Calculated properties

Within r²SCAN, Y-substituted polar orthorhombic ZrO2 with Y on 6.25% of cation sites and 1.56% of the O sites vacant to compensate it ((111)-oriented film at -1% biaxial strain, single Zr30Y2O63 special quasirandom structure) (remark: not checked against measurements) is found to have a mean strain-clamped static permittivity, electronic plus ionic of 25.2, an ε_⊥ (static, normal to the film plane, fixed strain) of 25.5, a ⟨ε_∞⟩ of 4.95, an ε_a at fixed strain (static, long axis) of 21.1, an ε_22(0), electronic plus ionic, at fixed strain of 26.4 and an ε_cc(0) at fixed strain, c being the polar axis of 28.2.

the aqueous species MoO3F(H2O)⁻ (distorted trigonal bipyramidal, singlet) was studied in B3LYP-D4/C-PCM with no outer waters, where its O–H distance for the bond involving the most positive hydrogen atom equals 0.970 Å, its vibrational ZPE equals 91.5 kJ mol⁻¹ and its co-ordination number of the molybdenum centre equals 5.